{"formula": "BaWO₃F₂", "sg": "P2₁, no. 4", "xc": "r2SCAN", "net magnetic moment μ [Bohr magnetons per atom]": 0.00}
{"formula": "BeBCN3", "sg": "P63/m", "xc": "HSE06", "net magnetic moment μ [Bohr magnetons per atom]": 0.00}
{"formula": "InGa₁₂AlN₁₄", "sg": "Pmm2, no. 25", "xc": "r2SCAN", "net magnetic moment μ [Bohr magnetons per atom]": 0.00}
{"formula": "NaAlS₂", "sg": "Pbca, no. 61", "xc": "r²SCAN+rVV10", "net magnetic moment μ [Bohr magnetons per atom]": 0.00}